Calculated properties

Crystal, System, Functional, Remark, Energy of the parent bulk crystal relative to the bulk monoclinic (P21/c) phase [meV per cation]
freestanding (100)-oriented nonpolar Pbcn ZrO2 thin film with a thickness of 8 cation layers, "indexed with a = 5.0 Å, b = 5.6 Å, c = 5.2 Å, no adsorbates", one-shot HSE06 on r2SCAN+rVV10 orbitals and geometries, not checked against measurements, 108.6
freestanding (110)-oriented tetragonal HfO2 (P42/nmc) thin film with a thickness of 6 cation layers, "hkl in the 3.6 × 3.6 × 5.2 Å cell setting, NH-for-O substitution at 1 per 26 Å² on each face", r2SCAN+rVV10, not checked against measurements, 127.8
"substrate-free Hf0.5Zr0.5O2 film with a thickness of 6 cation layers, cut parallel to the (010) plane of the polar Pca21 crystal", "both faces modified, each with 2 × (2 F replacing one O) per 27 Å² cell, Hf and Zr occupying alternate planes, polar along c", r2SCAN+rVV10, not checked against measurements, 38.7